{"compound": "Cu2CdSiSe3S", "space_group": "Cm", "system": "(010) surface, ending in Cu over Se, from the bulk band edges", "method": "r2SCAN", "conduction band minimum below the vacuum level [eV]": 4.51}
{"compound": "2H-tungsten(IV) selenide", "space_group": "P6₃/mmc, No. 194", "system": "P interstitial", "method": "HSE06", "E(0/-) - E_VBM [eV]": 0.42, "E_CBM - E(0/-) [eV]": 1.10}
{"compound": "Ba₂InGa₄Al₃ (112)", "space_group": "P4̄m2, No. 115", "system": "outermost layer Al, subsurface Ga", "method": "r2SCAN", "γ_surf [J m-2]": 0.73}
{"compound": "CuNbS₃", "space_group": "Pnma, No. 62", "system": "Cu self-interstitial, Δμ at the growth limit of lowest defect ΔHf", "method": "r2SCAN with HSE06 band edges", "formation energy (EF = Eg/2) [eV]": 0.50}
{"compound": "BaSrLaBiO₆ (001)", "space_group": "P1̄, No. 2", "system": "outermost layer O, subsurface BaSr, O and 2 O, from the bulk band edges", "method": "HSE06", "conduction band minimum below the vacuum level [eV]": 1.59}
{"compound": "Co₀.₅₀₈Ni₀.₄₉₂", "space_group": "Fm3̄m, No. 225", "system": "random substitutional alloy", "method": "r2SCAN", "average magnitude of the local Co spin moment (atomic spheres) [μ_B]": 1.98, "average magnitude of the local Ni spin moment (atomic spheres) [μ_B]": 0.76}
{"compound": "ordered MoSe₀.₅S₁.₅", "space_group": "P6̄m2, No. 187", "system": "Se vacancy, Δμ at the growth limit of lowest defect ΔHf", "method": "r2SCAN+rVV10 with HSE06 band edges", "energy of formation for net charge 0 with the electron chemical potential at the VBM [eV]": 1.38, "energy of formation for net charge -2 with the electron chemical potential at the VBM [eV]": 3.55}
{"compound": "BaP₁₀", "space_group": "Cmc2₁, No. 36", "system": "P vacancy, site at 0 0.45 0.94, multiplicity 4, Wyckoff letter a", "method": "r2SCAN with HSE06 band edges", "remark": "further charges may be stable", "E(+/-) - E_VBM [eV]": 1.22, "E_CBM - E(+/-) [eV]": 0.73}
{"compound": "2H-tungsten(IV) sulfide", "space_group": "P6₃/mmc, No. 194", "system": "pair made of a H interstitial and an O substitutional on S", "method": "HSE06", "remark": "shallow levels aren't counted", "highest stable q [e]": 1, "minimum stable charge [e]": 0}
{"compound": "Ba3AlF9", "space_group": "Pnma", "system": "interstitial Al", "method": "r2SCAN with HSE06 band edges", "remark": "further charges may be stable", "number of singly occupied orbitals in the +3 charge state": 0.00, "number of singly occupied orbitals in the 0 charge state": 1, "number of singly occupied orbitals in the -1 charge state": 2, "number of singly occupied orbitals in the -2 charge state": 1, "number of singly occupied orbitals in the -3 charge state": 0.00}
{"compound": "α-aluminium trifluoride", "system": "Be substitutional on Al", "method": "r2SCAN with HSE06 band edges", "remark": "further charges may be stable", "zero-phonon energy for electron capture at a centre of charge 0 [eV]": 6.78, "Franck–Condon shift for electron capture at charge 0 [eV]": 2.10, "average phonon energy for electron capture in charge state 0 [meV]": 65, "lower limit on the Huang–Rhys factor for electron capture by a center of charge 0": 32.3, "classical ΔEb for nonradiative electron capture at charge 0 [eV]": 2.61, "peak emission energy Eem for electron capture at charge 0 (if radiative) [eV]": 4.68}
{"compound": "Co₀.₅Al₁.₅O₃", "space_group": "R3̄c, No. 167", "system": "random substitutional alloy", "method": "r2SCAN", "formation enthalpy [eV atom⁻¹]": -2.79}